Computed values

ReMo3S7Se [P3m1] by r2SCAN+D3(BJ) => bulk modulus B0 51 GPa
rhombohedral InSbO2 [R-3m] by r²SCAN => average volume per atom 16.0 Å3/atom
orthorhombic ordered MgSe0.125Te0.875 [Fmm2] by r²SCAN => average volume per atom 32.7 Å3/atom
monoclinic CuZnGaSe3 [Cc] by r²SCAN => theoretical density 5.437 g/cm³, mean nearest-neighbour (NN) spacing 2.406 angstrom, a 6.859 angstrom, unit-cell parameter b 11.95 angstrom, unit-cell edge length c 6.869 angstrom, conventional-cell β 109.1 degrees
trigonal Fr3HBr2 [P-3m1] by GGA-PBEsol => bulk modulus B0 10 GPa
tetragonal LiBaOH [P4/nmm] by DFT-LDA (remark: doubtful: it includes the strain energy of another functional's geometry) => enthalpy of formation -1.70 eV per atom
orthorhombic Cu2CdSiTe4 [Fmm2] by PBEsol+D3(BJ) => average volume per atom 26.2 Å3/atom
RaO [P63mc] by HSEsol => average volume per atom 27.4 Å3/atom